Task: estimate the r2SCAN+U result for orthorhombic W3O8 (#55).
Answer: W 5d PDOS per atom integrated over occupied states 3.2, centroid of the occupied W 5d PDOS (E_F = 0) -6.15 eV, O 2p PDOS per atom integrated over occupied states 4.8 and centroid of the occupied O 2p PDOS (E_F = 0) -5.41 eV

Task: estimate the DFT-r2SCAN result for hexagonal Zn15Ru (#187).
Answer: volume per atom 13.9 Å3/atom